Computed values

PtSSe3V (Cm), 2D sheet, 1 ML by HSE12s → magnetic moment 0.17 μB/atom